{"compound": "pair of neutral B and La atoms in vacuum", "system": "spin-polarized (unrestricted), lowest state found", "method": "scalar-relativistic r2SCAN", "mean-square total spin ⟨S²⟩ at a distance of 1.6 Å": 0.00, "mean-square total spin ⟨S²⟩ at a distance of 1.8 Å": 0.00, "mean-square total spin ⟨S²⟩ at a distance of 2 Å": 2.01}
{"compound": "HfO2 (amorphous, bare surface)", "system": "surface Hf atom (bonded to 6 O; 2.1 Å below the surface's top heavy atom)", "method": "r2SCAN ΔSCF on r2SCAN+rVV10 geometries", "remark": "its lab check passed, but had no case like this; one small patch, and a learned potential made the glass; its calibration, in a metal, may not carry over; less sure for a transition metal in a compound", "Hf 4f7/2 core ionization energy (vacuum-level reference, calibrated using one measured peak) [eV]": 22.14}
{"compound": "beta-Ga2O3", "space_group": "C2/m", "system": "Ta on Ga's site, on the 4i site with 6 O neighbours at a mean 2.00 Å", "method": "DD-RSH-CAM", "remark": "a lower state may be missing; spin-orbit coupling matters here, and is left out; less sure for a partly filled d or f shell; the host's gap may be too wide", "(1+/2+) double donor level above the valence band [eV]": 4.82, "(1+/2+) double donor level below the conduction band [eV]": 0.93}
{"compound": "In-Ga-Zn oxide (amorphous, 1:1:2 metal atomic ratio)", "system": "O atom (neighbours Zn at 1.91 Å (which has 4 O), Zn at 1.93 Å (4 O), In at 2.09 Å (6 O)), quenched structure 3, no defects, broadening of 1 eV, energy axis shifted so the ZnO peak matches experiment", "method": "LAK with a full core hole on r2SCAN geometries", "remark": "such values missed their lab check; a learned potential made the glass", "leading-edge position of the O K-edge XAS at σ_abs = 0.25 Mb [eV]": 531.80, "absorption-weighted mean photon energy ⟨E⟩ at the O K edge from 528 to 548 eV [eV]": 538.02, "energy position of peak 1 of 2 in the O K-edge X-ray absorption near-edge structure [eV]": 534.2, "O K-edge absorption peak energy (2nd of 2 peaks) [eV]": 537.3}
{"compound": "low-density amorphous InGaZnO4 (5.53 g/cm³)", "system": "Zn atom (neighbours O at 1.89, 1.94, 2.07, 2.19 and 2.37 Å; nearest metal Ga at 2.92 Å; 3.93 Å from the defect) at interstitial H (charge 0; as H on metal; nearest metals Zn at 1.7 Å, Zn at 1.8 Å, Ga at 3.1 Å, Zn at 3.4 Å and Ga at 3.6 Å)", "method": "LAK on r2SCAN geometries", "remark": "a learned potential made the glass; the structure isn't a minimum in HSE06; this form is never the stable one in HSE06", "integrated s spin density within the atom's PAW sphere [electrons]": -0.003, "n_p↑ − n_p↓ within the atomic PAW sphere [electrons]": -0.001, "spin-up minus spin-down d occupation in the atom's PAW sphere [electrons]": 0.019}
{"compound": "4H-SiC", "space_group": "P63mc", "system": "Co on Si's site, 4H polytype, charge -2, spin 3/2, on the hexagonal site of Si, about C3v symmetry, nucleus: Si with 4 C at 1.83 to 1.90 Å, 3.07 Å from the atom with the most spin, mean of 3 alike", "method": "r2SCAN on HSE06 geometries", "remark": "the isotropic part lacks core polarization", "isotropic hyperfine constant a(²⁹Si) [MHz]": -2.38, "²⁹Si anisotropic hyperfine parameter b (with A∥ = a + 2b) [MHz]": -0.35}
{"compound": "bare cobalt(0001)", "system": "MoO2Cl2 adsorbed, surface cell area 0.84 nm²", "method": "optB88-vdW//r2SCAN+rVV10", "remark": "not checked against measurements", "energy change on adsorption of the intact molecule (negative if bound) [eV]": -2.23}
{"compound": "Si(100)-(2×1) with H-Si-Si-H surface dimers (one H per dimer atom)", "system": "reaction Si-H* + Si(nPr)(OMe)3 → Si-OMe* + SiH(nPr)(OMe)2 (Si(nPr)(OMe)3 = trimethoxy(propyl)silane), surface cell area 1.18 nm²", "method": "r2SCAN+rVV10", "bond distance of the new Si-O bond in the final state [Å]": 1.65}
{"compound": "bare copper(111)", "system": "reaction pyridine → C5H4N* + H* (by C-H scission), surface cell area 0.88 nm²", "method": "r2SCAN+rVV10", "q_Bader of the reacting C atom at the transition state [e]": 0.34, "q_Bader of the reacting H atom at the transition state [e]": -0.09}
{"compound": "pair of neutral Co and Y atoms in vacuum", "system": "lowest state found, repulsive part of V(R), classical collision of moving Co with stationary Y, lab-frame projectile energy", "method": "scalar-relativistic r2SCAN", "remark": "not checked against measurements", "nuclear contribution to the stopping cross section at 166 eV [eV Å²]": 284, "nuclear contribution to the stopping cross section at 499 eV [eV Å²]": 557, "nuclear contribution to the stopping cross section at 1663 eV [eV Å²]": 1070, "nuclear contribution to the stopping cross section at 4989 eV [eV Å²]": 1680}
{"compound": "2H-aluminium nitride", "system": "substitutional Be impurity at the Al site (BeAl), most favourable atomic arrangement for each defect charge", "method": "r²SCAN", "remark": "not checked against measurements", "lowest of the three principal elastic dipole components, charge -1, Fermi level pinned to the VBM (positive = lattice dilation) [eV]": -10.9, "elastic dipole tensor, middle principal component, q = -1, E_F at VBM, positive if the defect expands the lattice [eV]": -1.8, "P_max(q = -1, E_F = E_VBM), largest eigenvalue of the elastic dipole tensor (positive = expansion) [eV]": -1.8}
{"compound": "(110) face of bare molybdenum", "system": "ordered monolayer of the alcohol C12H26O (R-OH → RO* + ½ H2, R = dodecyl)", "method": "r2SCAN+rVV10 on rev-vdW-DF2 geometries", "remark": "this kind of calculation missed its lab check", "surface coverage that minimizes the energy per molecule (out of 3.58, 4.09 and 4.77) [molecules/nm²]": 3.58}
{"compound": "amorphous Al2O3 with one added In atom", "system": "total charge +1, E_F halfway between the band edges, sample mean over cells with the metal at each cell's lowest-energy site", "method": "HSE06 on r2SCAN geometries", "remark": "not checked against measurements; a learned potential made the glass", "solution energy relative to a free In atom [eV]": -1.01}
{"compound": "bulk solid SrF2", "space_group": "Fm-3m", "system": "etch reaction SrF2(s) + pyridine(g) → SrF2(py)(g) (py = pyridine)", "method": "r2SCAN+rVV10", "total reaction energy per atom removed [eV]": 3.68}
{"compound": "one Cu atom on free-standing graphene with a divacancy rebuilt as three pentagons and three heptagons", "system": "at the transition state for passing through", "method": "r2SCAN+rVV10", "out-of-plane distance from the centre plane of the sheet [Å]": 0.04, "Q_B(Cu) [e]": 0.70, "m_Hirshfeld(Cu) [Bohr magnetons]": 0.00, "total spin magnetic moment [Bohr magnetons]": 0, "minimum Cu–C distance [Å]": 1.84, "deformation energy of the sheet [eV]": 6.48}
{"compound": "CH3NH2 adsorbed on Si-terminated hexagonal MoSi2(10-11)", "method": "rev-vdW-DF2", "ΔE_ZPE upon adsorption [eV]": 0.09, "net Bader charge of the adsorbate [e]": -0.03, "adsorption-induced work function change at a coverage of one adsorbate per 1.07 nm² [eV]": -0.92, "maximum harmonic vibrational wavenumber of the adsorbate [cm^-1]": 3308}
{"compound": "gas-phase formation of AlCl2I and SiH2ClI from AlCl3 and SiH2I2 via ligand exchange", "method": "r2SCAN-D4//ωB97X-D3(BJ)", "remark": "not checked against measurements", "enthalpy of reaction at 298 K [kJ mol⁻¹]": -0.5}
{"compound": "H2_ads → 2 H_ads on Rh(111) (CO precoverage = 9.9 nm⁻²)", "system": "supercell area of 1.01 nm²", "method": "rev-vdW-DF2", "remark": "this method missed its lab check on clean surfaces' barriers", "energy barrier for the surface reaction from the adsorbed initial state [eV]": 0.08, "reverse activation energy relative to the separately adsorbed products [eV]": 0.50, "transition-state energy relative to the gas-phase reactant [eV]": -0.06, "transition-state energy relative to that on the clean surface, both referenced to the gas phase [eV]": 0.38}
{"compound": "RuAl", "space_group": "Pm-3m", "system": "free-standing 1.04 nm thick (100) film, 7 atomic layers, both faces Al-terminated, with 5.6 F atoms/nm² adsorbed in an ordered layer on the top face, 300 K, current along [010]", "method": "RPBE on rescaled r2SCAN geometries", "remark": "not checked against measurements", "Sharvin conductance per width G_Sh/W at a Fermi-level offset of -0.2 eV [G₀/nm]": 14.2, "Sharvin conductance per width G_Sh/W at a Fermi-level offset of -0.1 eV [G₀/nm]": 12.9, "Sharvin conductance per width G_Sh/W at a Fermi-level offset of +0.1 eV [G₀/nm]": 9.54, "Sharvin conductance per width G_Sh/W at a Fermi-level offset of +0.2 eV [G₀/nm]": 8.47}
{"compound": "Si dangling bond back-bonded to two Si and one O near the interface of the HfO2/SiO2/Si(001) stack", "system": "0.6 Å into the Si from interface 1, the upper (001) face of Si against SiO2, total charge 0, reaction: Si-H → bare Si + H in a nearby bond", "method": "HSE06 + transition-state theory with a kT/h prefactor", "remark": "one path at one site in one model; this method missed its lab check", "log10 of the forward rate constant (s⁻¹) from the ZPE-corrected barrier at 125 °C": -25.4, "log10 of the forward rate constant (s⁻¹) from the ZPE-corrected barrier at 400 °C": -9.5}
{"compound": "aqueous [Sn(NH3)4]²⁺", "system": "distorted seesaw, singlet", "method": "B3LYP-D4/C-PCM with no outer waters", "harmonic wavenumber of the highest-frequency mode [cm^-1]": 3560}
{"compound": "SiO2 on the polar faces of 4H-SiC (model 4)", "system": "added F atom (bonded to 1 C at 1.39 Å; 0.5 Å into the amorphous SiO2 from the interface at the Si face (0001) of 4H-SiC) at a C dangling bond (backed by three C, a C on a Si site of the top layer) with added F (charge 0; 0.2 Å into the 4H-SiC from the interface at the Si face (0001) of 4H-SiC) in a stack", "method": "HSE", "remark": "one small model of the interface", "ground-state IAO charge of F [e]": -0.31}
{"compound": "ABC-type thermal ALD of Ir on Ir(111) (A = Ir(EtCp)(cod), B = O2, C = NH3)", "system": "doses: 10 Pa for 2 s then 100 Pa for 10 s then 100 Pa for 10 s, with 5 s purges, cod: 1,5-cyclooctadiene", "method": "a mean-field microkinetic model on r2SCAN+rVV10//rev-vdW-DF2 (worse than guessing on published processes)", "remark": "this model missed its lab check; the model has no sink for the precursor's carbon, so any that stays limits growth; no growth of Ir, with solid C favoured; that may be false, as this functional puts deposition too far uphill", "net Ir atom uptake per ALD cycle at 200 °C [atoms/nm²]": 0.00, "net Ir atom uptake per ALD cycle at 300 °C [atoms/nm²]": 0.00}
{"compound": "oxygen vacancy near the a-HfO2/a-In3GaZn2O8 interface", "system": "at a depth of 5.1 Å in amorphous HfO2 from interface 1", "method": "r²SCAN", "remark": "one site in one model; shallow levels aren't counted; the defect moves or rebonds away from this site; a lower structure may be missing", "thermodynamically stable charge state for all Fermi levels in the gap of amorphous In3GaZn2O8 [e]": 2}
{"compound": "Hf0.5Zr0.5O2 (polar orthorhombic, No. 29) doped with Ga and Ta on 6.25% and 6.25% of the cation sites respectively", "system": "σ = 0, Hf14Zr14Ga2Ta2O64 SQS (one configuration), lowest path found for P reversal of 32 f.u., no constraint on the path", "method": "GGA-PBEsol", "remark": "not checked against measurements", "ferroelectric switching barrier [meV per formula unit]": 28.3}
{"compound": "zinc-blende InP", "space_group": "F-43m", "system": "300 K, relaxation-time approximation", "method": "HSE06 (partly with r2SCAN force constants) + Boltzmann transport (3- and 4-phonon and isotope scattering)", "MFP at the 10% point of the phonon thermal conductivity accumulation function [nm]": 73, "MFP at the 50% point of the phonon thermal conductivity accumulation function [nm]": 710, "MFP at the 90% point of the phonon thermal conductivity accumulation function [nm]": 5400}
{"compound": "reaction Ru(cymene)(chd)* → Ru(cyclo[C(CH(CH3)2)CHCHC(CH2)CHCH])(chd)* + H* on Ru(0001) precovered with 5.7 NH per nm²", "system": "1.59 nm² cell, chd: 1,3-cyclohexadiene, cymene: p-cymene", "method": "rev-vdW-DF2", "remark": "this method missed its lab check on clean surfaces' barriers; any barrier to entering the layer is left out", "transition-state energy relative to the gas-phase reactant [eV]": -0.49}
{"compound": "the reaction CH3C(C)CH* → CH3CC* + CH* on W(110)", "method": "RPBE//rev-vdW-DF2", "remark": "not checked against measurements", "reaction energy at infinite separation of the adsorbed species [eV]": -1.23}
{"compound": "bare Mo(110) versus hydroxylated monoclinic ZrO2(-111), with 4.5 bridging OH per nm²", "system": "initial uptake of MoO2Cl2 after the inhibitor pyridine (100 Pa; a full layer wherever it stays), precursor at 10 Pa", "method": "transition-state theory on r2SCAN+rVV10 (no better than guessing on published processes)", "remark": "this method missed its lab check on sticking probabilities; first steps on ideal surfaces, not a film's selectivity; this approach missed its lab check on selectivity; uptake on Mo(110) is rough; uptake on ZrO2 may be too high", "base-10 logarithm of the uptake rate on Mo(110) relative to ZrO2 at 250 °C": 0.0, "base-10 logarithm of the uptake rate on Mo(110) relative to ZrO2 at 400 °C": -0.1, "base-10 logarithm of the uptake rate on Mo(110) relative to ZrO2 at 550 °C": -0.4}
{"compound": "first intermediate in the aqueous cleavage of the Si-O bond of Si(OSiH3)(OH)2-OSiH3 (a cluster model of SiO2) by water (helped by F⁻)", "system": "3 further explicit waters, etchant at 1 mol/L, associative path; at this point: adduct", "method": "B3LYP-D4/C-PCM", "Si(central)–O(leaving) bond length [Å]": 1.660}
{"compound": "zinc-blende SiGe", "system": "substitutional P impurity at the Ge site paired with O at an interstitial site (P_Ge–O_i), ordered alloy, ground-state structure in each charge state", "method": "HSE", "remark": "not checked against measurements", "defect relaxation volume in charge state +1 at E_F = E_VBM [Å3]": 7.0, "relaxation volume for q = +1, E_F at the CBM [Å3]": 4.3, "biaxial strain coefficient of the defect formation energy ((001) plane, tensile positive), lowest value over all orientations, charge state +1, Fermi energy at the valence-band edge [meV/%]": -56, "max. slope of formation energy vs. (001) biaxial tensile strain across orientational variants of the defect, q = +1, E_F = VBM [meV/%]": -45, "lowest slope of formation energy vs. tensile strain among defect orientations, uniaxial stress along [110], charge +1, Fermi level at the valence band maximum [meV/%]": -74, "strain coefficient of the formation energy (tension positive) for uniaxial loading along [110] with free lateral relaxation, most positive over orientations, charge +1, Fermi level at E_V [meV/%]": 22}
{"compound": "a free-standing (110) film of 4 cation layers cut from rutile (P42/mnm) GeO2", "system": "2×1 cell, with 1 H2O taken up on each face per 36 Å² cell", "method": "r2SCAN+rVV10", "remark": "not checked against measurements", "interlayer separation Δz between cation planes 1 and 2 (plane 1 at the surface, two-face average) [Å]": 3.132, "interlayer separation Δz between cation planes 2 and 3 (plane 1 at the surface, two-face average) [Å]": 3.123}